{"formula": "the reaction SiH(CH3)3* → SiH(CH3)2* + CH3* on Mo(110) precovered with 2.3 acac per nm²", "case": "1.75 nm² cell, acac: acetylacetonate", "xc": "harmonic transition-state theory on RPBE//rev-vdW-DF2", "remark": "the layer has a lower arrangement that the search missed; only an estimate, as no saddle converged; may be too fast, as any rise to the separated fragments isn't counted; further bonds break past the saddle; the reactant is unbound in this method, so this means little", "log10(k_1/s⁻¹), forward step, T = 200 °C": -13.4, "log10(k_1/s⁻¹), forward step, T = 300 °C": -9.2, "log10(k_1/s⁻¹), forward step, T = 400 °C": -6.3}
{"formula": "reaction Al(EtCp)I* → Al(EtCp)* + I* on Al-terminated NiAl(100)", "xc": "harmonic transition-state theory on rev-vdW-DF2", "remark": "this method missed its lab check on barriers; an adsorbate's ring lies on the surface, and has nearly left its metal; close to its periodic image, so may depend on the cell's size", "log10(k_1/s⁻¹), forward step, T = 200 °C": 11.2, "log10(k_1/s⁻¹), forward step, T = 300 °C": 11.5, "log10(k_1/s⁻¹), forward step, T = 400 °C": 11.7, "log10 of the reverse rate constant in s⁻¹ at 300 °C, per site at unit coverages": 8.5}